DFT results

## an O dangling bond (backed by two Hf) with F in place of the O near the interface of amorphous HfO2 on monolayer WSe2, 1.1 Å into the amorphous HfO2 from interface 1
r²SCAN+rVV10 results
remark: one site in one model; shallow levels aren't counted
stable charge across the gap of monolayer WSe2: 0.00 e